Calculated properties

At the Stillinger-Weber (force field) level, Hg5SSe4 (No. 119) shows an elastic stiffness constant C44 of 23.86 GPa, a Poisson's ratio (Voigt–Reuss–Hill average) of 0.339, an aggregate compressional wave velocity V_P of 3.148 km s⁻¹, a transverse wave speed c_T in a polycrystalline solid of 1.555 km s⁻¹ and a Debye temperature (elastic) of 172.2 K.